Computed values

r2SCAN+rVV10 gives the band of the symmetric Si-Cl stretch of Cl bonded to Si (mixed with the Si-Si stretch of Si bonded to three Cl and Si; the highest in wavenumber of 3 such; one mode per cell) at the reacting site after the step O-H* + Si2Cl6 → O-Si(SiCl3)Cl2* + HCl (SiCl3 = trichlorosilyl) on amorphous InGaZnO4 with 6.9 OH/nm² (simulation cell of 1.2 nm²) (remark: not checked against measurements; one small patch, and a learned potential made the glass; the product may have lower forms) an IR intensity per cell from the dynamic dipole normal to the surface of 8.5 km/mol.
PBE0-D3(BJ)/SMD//B3LYP-D4 gives the aqueous reaction H2O + Si(OH)3(Si(SiH3)3) → Si(OH)4 + SiH(SiH3)3 (undissociated molecules at 1 mol/L in pure water, no explicit solvent) (remark: checked against only a few measurements) a reaction Gibbs energy ΔrG at 25 °C of -93.4 kJ/mol.
DFT-r2SCAN predicts that Be impurity in Al1 Sc1 (Pm-3m) (rich limits from the elemental reference phases or the onset of spontaneous vacancy formation, neglecting secondary compound phases) (remark: this method missed its lab check; this route is in doubt) has an equilibrium activation energy for diffusion by the Al vacancy mechanism, relative to its most stable site (Sc-rich limit) of 3.27 eV and an equilibrium activation energy for diffusion by the Al vacancy mechanism, relative to its most stable site (Al-rich limit) of 4.30 eV.
DD-PBE0 + transition-state theory with r2SCAN prefactors predicts that H interstitial in amorphous Ga-Sn-Zn-O (Ga:Sn:Zn = 1:2:4) (site-averaged) (remark: a learned potential made the glass; not checked against measurements; a larger cell would probably lower r2SCAN's barrier at some sites) has a common logarithm of the jump frequency in s⁻¹, lowest-barrier step from H on a metal to a hydroxyl group, charge -1, 100 °C of 2.1, a common logarithm of the jump frequency in s⁻¹, lowest-barrier step from H on a metal to a hydroxyl group, charge -1, 250 °C of 5.3 and a common logarithm of the jump frequency in s⁻¹, lowest-barrier step from H on a metal to a hydroxyl group, charge -1, 400 °C of 7.2.
r2SCAN-D4//ωB97X-D3(BJ) predicts that the product complex of the gas-phase protolysis Sb(N(CH3)2)3 + CH3OH → Sb(N(CH3)2)2(CH3O) + HN(CH3)2 (singlet state) (remark: not checked against measurements) has a ΔH_298 with respect to the isolated reactants of -62.8 kJ/mol.
r2SCAN+rVV10 predicts that scandium-doped ZrO2 in the polar Pca2_1 phase, Sc on 12.5% of cation sites with compensating V_O on 3.12% of O sites ((001) epitaxial film, +2% biaxial strain, alloy modeled by one Zr28Sc4O62 SQS) (remark: the polar phase is strongly distorted) has an average Bader charge of Sc of 2.12 e, an average Bader charge of Zr of 2.68 e and an average Bader charge of O of -1.35 e.
optB88-vdW//rev-vdW-DF2 predicts that the reaction Ti(CH3CH(CH3)O)* → Ti(CH3C(CH3)O)* + H* on Si/Ti-terminated C54-TiSi2(131) (axes a < b < c) (remark: the same calculation in rev-vdW-DF2 missed its lab check) has an activation energy from the adsorbed reactant of 1.01 eV.
r2SCAN+rVV10 gives the etch step (*O)2Si(CH3)2 + HF(g) + NH3(g) → (*O)SiF(CH3)2 + *OH + NH3(g) (HF breaking the Si-O back bond, with NH3 as the proton's relay) on amorphous SiO2 functionalized with Si-CH3 at 4.1 groups per nm² (Si center, neighbors before reaction O (1.64 Å), O (1.65 Å), C (1.84 Å) and C (1.85 Å), scission of the 1.64 Å bond, 1.45 nm² cell) (remark: not checked against measurements; one patch of a glass that a learned potential made; one site of one small amorphous model) an energy of co-adsorption of both molecules prior to reaction (exothermic negative) of -1.23 eV and a net energy change from separated reactants to separated products at the best site located of -1.26 eV.
HSE06 on r2SCAN geometries gives an O atom (bonded to 2 Ga and 1 Zn; 3.11 Å from the defect) at an O vacancy with one H 2.2 Å away (charge -1; as H on metal; the missing O was bonded to 2 Ga and 1 Zn; the metals nearest to the vacant site are Ga at 1.6 Å, Zn at 1.7 Å, Ga at 2.7 Å, Zn at 3.1 Å and Zn at 3.2 Å) in non-crystalline In–Ga–Zn oxide with [In]:[Ga]:[Zn] = 1:1:2 (remark: such values missed their lab check; a learned potential made the glass; metals trap two of the electrons, and in HSE06 such forms are almost never as stable as charge +1; includes a lasting rearrangement of the glass) a ¹⁷O QCC (C_Q) of 4.28 MHz.
r2SCAN+rVV10 predicts that the reaction O-H* + O-SiH(NMe2)2* → (O)2SiH(NMe2)* + HNMe2 (later ligand exchange; following O-H* + SiH(NMe2)3 → O-SiH(NMe2)2* + HNMe2; the grafted Si is bonded to one O of the surface) on dimerized silicon (100)-(2×1) whose dimers each carry one hydrogen atom and one OH group, the latter always on the same side of the row (simulation cell of area 1.18 nm²) has a μz(TS) − μz(initial surface) per cell with z pointing out of the surface of 0.54 e Å, a TS partial charge on the reacting O atom (Hirshfeld partitioning) of -0.39 e, a TS partial charge on the reacting H atom (Hirshfeld partitioning) of 0.11 e, a TS partial charge on the reacting Si atom (Hirshfeld partitioning) of 0.46 e and a TS partial charge on the reacting N atom (Hirshfeld partitioning) of -0.05 e.
LAK with a full core hole on r2SCAN geometries gives an O atom (neighbours Ga at 1.76 Å (which has 4 O), Ga at 1.78 Å (4 O)) in amorphous Ga2O3 (defect-free, quenched sample 5, 1 eV broadening, energy scale calibrated to ZnO's measured peak) (remark: not checked against measurements; a learned potential made the glass) a cross section at the 1st of 2 maxima in the O K-edge NEXAFS spectrum of 0.97 Mb and a σ_abs at O K-edge peak 2 of 2 of 0.48 Mb.
transition-state theory on RPBE with PBEsol's prefactor predicts that an iron adatom on palladium (100) (remark: the same calculation in r2SCAN+rVV10 missed its lab check on barriers; the slab's magnetism may be an artefact; the prefactor is assumed, and may be tenfold off) has a rate per path of the adatom exchange mechanism with a surface-layer atom at 25 °C of 8000 s⁻¹, a rate per path of the adatom exchange mechanism with a surface-layer atom at 100 °C of 450000 s⁻¹, a rate per path of the adatom exchange mechanism with a surface-layer atom at 250 °C of 4.4e+07 s⁻¹ and a rate per path of the adatom exchange mechanism with a surface-layer atom at 400 °C of 5.6e+08 s⁻¹.
DFT-r2SCAN gives N-on-O substitutional defect near the amorphous HfO2/amorphous InGaZn4O7 heterointerface (d = 0.8 Å from interface 2 into a-InGaZn4O7, first shell 1 Hf / 1 In / 2 Zn) (remark: one site in one model; includes a wider rearrangement of the stack; not converged with the cell's size; the same calculation in HSE06 missed its lab check) a defect effective U parameter centered on charge state +4 of 0.88 eV, a defect effective U parameter centered on charge state +3 of -0.31 eV, a defect effective U parameter centered on charge state +2 of 0.34 eV and a defect effective U parameter centered on charge state +1 of -0.20 eV.
DFT-r2SCAN predicts that a Zn atom (bonded to 4 O; 2.27 Å from the defect) at interstitial H (charge +1; as a hydroxyl; nearest metals Zn at 2.3 Å, Zn at 2.4 Å, Zn at 2.5 Å, In at 2.6 Å and Zn at 2.7 Å) in amorphous In-Zn oxide (In:Zn = 1:2) (remark: such values missed their lab check; a learned potential made the glass; includes a lasting rearrangement of the glass) has a ⁶⁷Zn quadrupole coupling constant (C_Q) of 30.7 MHz and a quadrupolar asymmetry parameter ηQ of 0.44.
r2SCAN+rVV10 gives Mo/ML-WSe2 (single adatom) at 1.5% biaxial tension (remark: this method missed its lab check on metal adatoms) an adatom adsorption energy E_ads (gas-phase atom as zero, negative if bound) of -0.749 eV.
DFT-r2SCAN gives H_i near SiO2/4H-SiC on the polar (0001) and (0001̄) faces (model 3) (2.4 Å deep in amorphous SiO2, counted from interface 2 (C face (000-1) of 4H-SiC), coordinated by 1 O at charge +1, by 1 O at charge -1) (remark: one site in one model; includes a wider rearrangement of the stack; its rebonding leaves an atom further out short of a bond; involves a charge that breaks a bond of the interface's own; the H stays a proton, with its electrons on the stack's own atoms; its depth differs with its charge; the same calculation in HSE06 missed its lab check) an Et − Ev (+1/0), 4H-SiC of 0.36 eV.
binary-encounter-Bethe (BEB) theory on G0W0 levels//ωB97X-D3(BJ) gives gaseous MoMe(CO) (name: carbonyl(methyl)molybdenum) (remark: not checked against measurements) a Maxwellian-averaged ionization rate coefficient at an electron temperature of 2 eV of 9.3e-16 m³/s, a Maxwellian-averaged ionization rate coefficient at an electron temperature of 3 eV of 5.4e-15 m³/s, a Maxwellian-averaged ionization rate coefficient at an electron temperature of 5 eV of 2.7e-14 m³/s and a Maxwellian-averaged ionization rate coefficient at an electron temperature of 10 eV of 1.1e-13 m³/s.
ωB97X-D3(BJ) gives the gas-phase oxidative addition RhCl(CO)2 + SiHCl3 → RhH(SiCl3)Cl(CO)2 a ΔrS(298 K, 1 bar) of -174.7 J/(mol K) and a vibrational zero-point term in ΔrH of 1.6 kJ/mol.
DFT-HSE06 predicts that Tc_Zr in baddeleyite (ZrO2) (spin state with total moment 3 μB for defect charge 0 and 2 μB for defect charge -1) has an acceptor level (0/−) above Ev of 3.90 eV and an acceptor level (0/−) below Ec of 1.39 eV.
DFT-r2SCAN gives an O atom (bonded to 1 In and 2 Ga; 3.88 Å from the defect) (the lower in coupling of 2 such) at an O vacancy holding two H (charge +2; as one H on metal and a hydroxyl; the missing O was bonded to 2 Ga; nearest metals Ga at 1.8 Å, Ga at 2.0 Å, Ga at 2.7 Å, In at 3.3 Å and In at 3.5 Å) in amorphous indium-gallium oxide (1:2 In:Ga) (remark: such values missed their lab check; a learned potential made the glass) a ¹⁷O QCC (C_Q) of 5.02 MHz and a quadrupolar asymmetry parameter ηQ of 0.61.
r2SCAN on HSE06 geometries predicts that Os_Hf in monoclinic HfO2 (P21/c) (charge 0, spin 1, about C1 symmetry, nucleus: O with 3 Hf at 2.07 to 2.13 Å, 2.71 Å from the atom with the most spin) has an electric quadrupole interaction constant eQV_zz/h of O-17 of 1.41 MHz and a N↑ − N↓ in the atom's Voronoi cell of 0.051 electrons.
RPBE//rev-vdW-DF2 predicts that the elementary step CH3CH2OH* → CH3CHOH* + H* on the Rh(111) surface precovered by 2.5 Me-amd nm⁻² (1.57 nm² cell, Me-amd: N,N'-dimethylacetamidinate) (remark: not checked against measurements) has a reaction energy with each species adsorbed separately of 0.44 eV.
HSE06-D3(BJ) on r2SCAN+rVV10 geometries gives CdCl2 stacked parallel on SnSe2 at the halfway registry between AbC AbC and AbC BcA (stacking written from the bottom layer up, anion sites capitalized, lattice mismatch fully accommodated by strain) (remark: not checked against measurements) a ΔV (top vacuum − bottom vacuum) of 55.8 mV.
harmonic transition-state theory on r2SCAN+rVV10//rev-vdW-DF2 gives the reaction HCOOH* → HCOO* + H* on Ru(10-15) precovered with 1.8 (EtCp) per nm² (1.69 nm² cell) (remark: the same calculation in rev-vdW-DF2 missed its lab check on clean surfaces' barriers) a base-10 logarithm of the per-site reverse rate constant in s⁻¹ at 300 °C and unit coverages of -4.4.